Simulation summary

PBEsol gives BaSr2Ca3O6 (C2) an average volume per atom of 18.7 Å3/atom.